formula	space group	system	theory	remark	result
4H-SiC	-	substitutional Sn impurity at the Si site (Sn_Si), 4H, Si(h) site, neutral defects at 1×10²⁰ cm⁻³, directionally averaged	PBEsol (partly with r2SCAN force constants) + T-matrix and Boltzmann transport	the same calculation in r2SCAN missed its lab check; from a small supercell, whose images affect the defect strongly	phonon thermal conductivity at 300 K with the defect's mass mismatch but unchanged force constants 161 W/m·K; lattice thermal conductivity at 300 K with defect scattering from force-constant changes only 347 W/m·K
wurtzite AlN	P63mc	Cl on N's site, charge +2, no free-carrier scattering, 1e20 defects/cm³, averaged over directions	r2SCAN + T-matrix and Boltzmann transport	this method missed its lab check on dopants that give free carriers	phonon thermal conductivity at 300 K with the defect's mass mismatch but unchanged force constants 271 W/m·K
ZnInGaO4	R3m	Sc on Ga's site, ordered model, neutral, 1e20 defects/cm³, averaged over directions	HSE06 (partly with r2SCAN force constants) + T-matrix and Boltzmann transport	the same calculation in r2SCAN missed its lab check; the real, disordered material conducts heat much less well	phonon thermal conductivity kph at 300 K for a Casimir length of 20 nm 5.78 W/m·K; phonon thermal conductivity kph at 300 K for a Casimir length of 100 nm 10.5 W/m·K; phonon thermal conductivity kph at 300 K for a Casimir length of 1000 nm 17.8 W/m·K
rock-salt MgO	-	B interstitial (B_i), +3 charge state, 1 × 10²⁰ defects per cm³, excluding phonon scattering by free carriers	PBEsol (partly with r2SCAN force constants) + T-matrix and Boltzmann transport	the same calculation in r2SCAN missed its lab check on dopants that give free carriers; the defect's scattering is probably a little low	lattice thermal conductivity at 300 K with defect scattering from force-constant changes only (defect mass neglected) 35.4 W/m·K